{"formula": "Ge2 Si1", "sg": "#139", "xc": "DFT (PBEsol)", "enthalpy of formation [eV atom⁻¹]": 0.34}
{"formula": "tetramanganese nitride", "sg": "#215", "xc": "DFT (PBEsol)", "remark": "doubtful", "enthalpy of formation [eV atom⁻¹]": 0.12, "expt.": "Mn4N (Pm-3m): formation enthalpy = -126.8 kJ/mol (298 K)"}
{"formula": "Mg3Sc", "sg": "Pm-3m", "xc": "PBE+U", "average DOS within approximately ±0.2 eV of the Fermi level [states/eV per atom]": 0.919, "mean magnitude of the group velocity on the Fermi surface [10⁵ m/s]": 4.325, "modulus of rigidity (Hill average) [GPa]": 16.70, "aggregate Young's modulus Y (VRH) [GPa]": 44.34, "elastic constant C11 [GPa]": 46.75, "elastic constant C12 [GPa]": 40.89}
{"formula": "Pb2SnTiO6", "sg": "P21/c", "case": "+3% biaxial strain in the (001) plane", "xc": "DFT (PBEsol)", "harmonic mean of the directional hole effective masses [m_0]": 0.867, "energy relative to the unstrained structure [meV/atom]": 20.35, "average in-plane normal stress (+ tensile, − compressive) [GPa]": 8.197}
{"formula": "Sn3HfTi2O9", "sg": "Cmmm", "case": "at 2 GPa", "xc": "TPSS", "computed lowest direct band-gap energy E_dir [eV]": 1.492}
{"formula": "Ba1 Hf2 O6 Pb1", "sg": "#123", "xc": "DFT-LDA", "remark": "doubtful", "harmonic mean of the directional hole effective masses [m_0]": 1.510}
{"formula": "Al4 Mg1 O8 Zn1", "sg": "#8", "xc": "r2SCAN meta-GGA", "V/N [Å³/atom]": 9.7}
{"formula": "ordered Mg0.375Zn0.625O", "sg": "#8", "case": "ε_[100] = -0.5%, uniaxial", "xc": "DFT (PBEsol)", "V/N [Å³/atom]": 11.8}
{"formula": "O2 Sn1 Zn1", "sg": "#99", "case": "under 1 GPa pressure", "xc": "mBJ", "CBM effective mass [m_0]": 0.54}
{"formula": "ordered Hf0.25Zr0.75Si2", "sg": "#38", "xc": "PET-OMAD-S (machine-learned potential)", "lowest q = 0 optical phonon frequency ν_opt (minus sign if imaginary) [cm⁻¹]": 136.2}
{"formula": "iridium(III) bromide", "case": "two-dimensional crystal", "xc": "r2SCAN meta-GGA", "lowest q = 0 optical phonon frequency ν_opt (minus sign if imaginary) [cm⁻¹]": 80.16}
{"formula": "PbSi3C3Sn", "sg": "P3m1", "xc": "rev-vdW-DF2", "remark": "doubtful: the k-mesh, or the interpolation on it, may be too coarse", "average DOS within approximately ±0.2 eV of the Fermi level [states/eV per atom]": 0.230}